| crystal | space group | system | theory | remark | result |
|---|---|---|---|---|---|
| CaCd5P4 | P-3m1 | - | r2SCAN meta-GGA | - | atomic volume 21.9 Å³/atom |
| hexagonal Hf4AlC2As | P-6m2, no. 187 | constrained to the Hf4SnC2As lattice | r2SCAN meta-GGA | - | phonon-limited basal-plane resistivity at 300 K 22.67 uOhm cm; phonon contribution to the c-axis resistivity at 300 K 113.3 uOhm cm; λ 0.492; electron mean free path at 300 K 5.151 nm |
| brownmillerite-type Sr2In2O5 | - | +2.4% biaxial strain parallel to (100) | r2SCAN meta-GGA | - | softest optical mode frequency at q = 0 (negative if unstable) 81.21 1/cm; average high-frequency dielectric constant 3.892; directionally averaged long-wavelength refractive index 1.973 |
| trigonal K3HCl2 | P-3m1, no. 164 | constrained to the Rb3HCl2 lattice | r2SCAN meta-GGA | - | softest optical mode frequency at q = 0 (negative if unstable) 48.26 1/cm; average high-frequency dielectric constant 2.233; directionally averaged long-wavelength refractive index 1.494; extraordinary minus ordinary refractive index -0.005 |
| tetragonal ZnAl2Te4 | P-42m, no. 111 | - | r2SCAN meta-GGA | without LO-TO splitting | highest phonon wavenumber at q = 0 (without LO–TO splitting) 354 1/cm |
| orthorhombic ordered InP0.75Sb0.25 | Pmm2, no. 25 | - | HSE06 hybrid DFT | - | atomic volume 27.8 Å³/atom |
| cubic VRh | Pm-3m, no. 221 | - | HSE06 hybrid DFT | - | density of states N(E) averaged over approximately EF ± 0.2 eV 0.529 states/eV per atom; spin polarisation near the Fermi level 83.40 %; largest on-site spin moment 1.809 Bohr magnetons |
| orthorhombic LiAgS | Cmme, no. 67 | - | PET-OMat-S+D3(BJ) (machine-learned potential) | - | atomic volume 18.1 Å³/atom |